Within DFT (r2SCAN), a (100) slab of SrIn₅O₈ in F-43m, #216 is found to have a γ_surf of 0.7 J/m2.

Within DFT (r2SCAN), a (331) slab of Ca₃CdTe₄ in P-43m, #215 is found to have a γ_surf of 0.4 J/m2.

Within DFT (r2SCAN), the (110) surface of purple plague (AuAl2) in Fm-3m is found to have a γ_surf of 1.3 J/m2.

The (001) surface of La2CuInS5 in Pnma was studied in DFT (r2SCAN), where its γ_surf equals 0.7 J/m2.

Within DFT (r2SCAN), the (0001) surface of Sm6RuO12 in R-3 is found to have a γ_surf of 0.8 J/m2.

A (110) slab of La₂Cu₂Al in C2/c, #15 was studied in DFT (r2SCAN), where its γ_surf equals 1.0 J/m2.

Within DFT (r2SCAN), a (20-1) slab of Cu₂ScSe₃ in C2/m, #12 is found to have a γ_surf of 0.3 J/m2.

A (-111) slab of Hf₃ZrO in P-1, #2 was studied in DFT (r2SCAN), where its γ_surf equals 2.1 J/m2.

Within DFT (r2SCAN), a (221) slab of Pd₃CdH in Pm-3m, #221 is found to have a γ_surf of 1.3 J/m2.

Within DFT (r2SCAN), a (110) slab of LiTlPbO₄ in Imma, #74 (remark: may be polar) is found to have a γ_surf of 0.8 J/m2.

Within DFT (r2SCAN), a (20-21) slab of 4H-barium rhodate is found to have a γ_surf of 1.0 J/m2.

Within r2SCAN+rVV10, a (101) slab of tin dibromide in Pnma, #62 is found to have a γ_surf of 0.2 J/m2.

Within DFT (r2SCAN), a (100) slab of Ta₆Cu₈Be₁₅ in Fm-3m, #225 is found to have a γ_surf of 2.8 J/m2.

Within DFT (r2SCAN), a (112) slab of Ta₄BeAl in P4/mcc, #124 is found to have a γ_surf of 2.9 J/m2.

Within DFT (r2SCAN), the (110) surface of NbSn in P213 is found to have a γ_surf of 1.4 J/m2.

A (001) slab of Ti₄NbC₄ in I4/m, #87 was studied in DFT (r2SCAN), where its γ_surf equals 1.9 J/m2.

A (103) slab of Mn₆FeCo₅ in Immm, #71 was studied in DFT (r2SCAN), where its γ_surf equals 2.3 J/m2.

Within r2SCAN+rVV10, the (10-1) surface of CdSbSe2Cl in C2/m is found to have a γ_surf of 0.3 J/m2.

Within DFT (r2SCAN), a (110) slab of MgSiAsP in Cc, #9 is found to have a γ_surf of 1.0 J/m2.

Within r2SCAN+rVV10, the (101) surface of AgCu2SbTe4 in I-42m is found to have a γ_surf of 0.5 J/m2.

A (010) slab of MgSnAsP in Cc, #9 was studied in r2SCAN+rVV10, where its γ_surf equals 0.8 J/m2.

Within DFT (r2SCAN), a (211) slab of pyrite-type platinum diantimonide is found to have a γ_surf of 1.1 J/m2.

The (104) surface of YCu2Ge2 in I4/mmm was studied in DFT (PBEsol), where its γ_surf equals 1.2 J/m2.

The (116) surface of NdGaSb2 in I-42d was studied in r2SCAN+rVV10, where its γ_surf equals 0.8 J/m2.